According to r2SCAN, hafnium rhodium telluride (Hf₆RhTe₂) (P-62m) has a width of the hyperbolic frequency range of 0.19 eV and a ⟨ε2^inter⟩ (800–2500 nm) of 36.
According to r2SCAN, Ni3RhPt2 (P4/mmm) has a width of the hyperbolic frequency range of 0.00 eV and a ⟨ε2^inter⟩ (800–2500 nm) of 48.
At the r2SCAN level, calcium magnesium gold nitride (Ca₂MgAuN) (P4/mmm) shows a width of the hyperbolic frequency range of 0.00 eV and a ⟨ε2^inter⟩ (800–2500 nm) of 16.
At the r2SCAN level, Ca2RhPd3Sb4 (P-4m2) shows a width of the hyperbolic frequency range of 0.00 eV and a ⟨ε2^inter⟩ (800–2500 nm) of 36.
According to r2SCAN, KAu₃Sn₃ intermetallic (Pmmn) has a width of the hyperbolic frequency range of 0.00 eV and a ⟨ε2^inter⟩ (800–2500 nm) of 44.
At the r2SCAN level, CaCo2RhSi2 (Imma) shows a width of the hyperbolic frequency range of 0.00 eV and a ⟨ε2^inter⟩ (800–2500 nm) of 26.
At the r2SCAN level, neodymium cobalt boride (Nd₅Co₁₉B₆) (P6/mmm) shows a width of the hyperbolic frequency range of 0.00 eV and a ⟨ε2^inter⟩ (800–2500 nm) of 48.
At the r2SCAN level, Y₂Pd₄Ga₃Al intermetallic (P-4m2) shows a width of the hyperbolic frequency range of 0.00 eV and a ⟨ε2^inter⟩ (800–2500 nm) of 41.
According to r2SCAN, Fe₃Co₂ intermetallic (I4/mmm) has a width of the hyperbolic frequency range of 0.00 eV and a ⟨ε2^inter⟩ (800–2500 nm) of 17.
According to r2SCAN, ZrCuGa₅ intermetallic (P4/mmm) has a width of the hyperbolic frequency range of 0.00 eV and a ⟨ε2^inter⟩ (800–2500 nm) of 49.
According to r2SCAN, Cs₂Au₂Cd₃ intermetallic (C2/m) has a width of the hyperbolic frequency range of 0.65 eV and a ⟨ε2^inter⟩ (800–2500 nm) of 29.
At the r2SCAN level, LaYPd intermetallic (P2₁/c) shows a width of the hyperbolic frequency range of 0.00 eV and a ⟨ε2^inter⟩ (800–2500 nm) of 43.
At the r2SCAN level, Au₂SbTe (R3m) shows a width of the hyperbolic frequency range of 0.00 eV and a ⟨ε2^inter⟩ (800–2500 nm) of 66.
At the r2SCAN level, strontium niobium oxide (Sr₇Nb₆O₂₁) (R-3) shows a width of the hyperbolic frequency range of 0.29 eV and a ⟨ε2^inter⟩ (800–2500 nm) of 6.5.
According to r2SCAN, calcium nickel silicide (Ca₂Ni₂Si) (Immm) has a width of the hyperbolic frequency range of 0.55 eV and a ⟨ε2^inter⟩ (800–2500 nm) of 18.
At the r2SCAN level, Ag₅In₂Ga₂ intermetallic (C2/m) shows a width of the hyperbolic frequency range of 0.00 eV and a ⟨ε2^inter⟩ (800–2500 nm) of 50.
At the r2SCAN level, MoNi₆Ga intermetallic (P4/mmm) shows a width of the hyperbolic frequency range of 0.00 eV and a ⟨ε2^inter⟩ (800–2500 nm) of 58.
At the r2SCAN level, Er2Al (Pnma) shows a width of the hyperbolic frequency range of 0.00 eV and a ⟨ε2^inter⟩ (800–2500 nm) of 37.
According to r2SCAN, CeIr5 (P6/mmm) has a width of the hyperbolic frequency range of 0.00 eV and a ⟨ε2^inter⟩ (800–2500 nm) of 82.
At the r2SCAN level, Ba₂AgAu₄In₃ intermetallic (P-4m2) shows a width of the hyperbolic frequency range of 0.00 eV and a ⟨ε2^inter⟩ (800–2500 nm) of 34.
At the r2SCAN level, YAuGa (Pnma) shows a width of the hyperbolic frequency range of 0.00 eV and a ⟨ε2^inter⟩ (800–2500 nm) of 26.
At the r2SCAN+rVV10 level, YSn2Bi (P4/mmm) shows a width of the hyperbolic frequency range of 0.00 eV and a ⟨ε2^inter⟩ (800–2500 nm) of 54.
According to r2SCAN+rVV10, Ba2Zn (I4/mmm) has a width of the hyperbolic frequency range of 0.00 eV and a ⟨ε2^inter⟩ (800–2500 nm) of 23.
At the r2SCAN level, ZnGa4 (P-421c) shows a width of the hyperbolic frequency range of 0.00 eV and a ⟨ε2^inter⟩ (800–2500 nm) of 103.
At the r2SCAN level, ScPd₃Ga₃ intermetallic (R-3) shows a width of the hyperbolic frequency range of 0.00 eV and a ⟨ε2^inter⟩ (800–2500 nm) of 38.
According to r2SCAN, YZr8 (I4/mmm) has a width of the hyperbolic frequency range of 0.00 eV and a ⟨ε2^inter⟩ (800–2500 nm) of 35.
According to r2SCAN, scandium nickel silicide (Sc₃Ni₇Si₄) (C2/m) has a width of the hyperbolic frequency range of 0.00 eV and a ⟨ε2^inter⟩ (800–2500 nm) of 40.
According to r2SCAN, Co₈In intermetallic (I4/mmm) has a width of the hyperbolic frequency range of 0.00 eV and a ⟨ε2^inter⟩ (800–2500 nm) of 43.
At the r2SCAN level, CaLaMg₄Ir₂ intermetallic (Amm2) shows a width of the hyperbolic frequency range of 0.00 eV and a ⟨ε2^inter⟩ (800–2500 nm) of 34.
At the r2SCAN level, BaZn₃Al₃ intermetallic (P2₁/m) shows a width of the hyperbolic frequency range of 0.00 eV and a ⟨ε2^inter⟩ (800–2500 nm) of 53.
According to r2SCAN, Au₈Sn₂Bi intermetallic (C2/m) has a width of the hyperbolic frequency range of 0.00 eV and a ⟨ε2^inter⟩ (800–2500 nm) of 63.
At the r2SCAN level, MgRh₈ intermetallic (I4/mmm) shows a width of the hyperbolic frequency range of 0.00 eV and a ⟨ε2^inter⟩ (800–2500 nm) of 97.